Formula & Space group & Case & Method & Tensile surface stress averaged over directions [N/m] \\
\hline
PuIn3 (110) & Pm-3m, No. 221 & terminated by a half layer of PuIn, with 2 In beneath & r2SCAN & 0.7 \\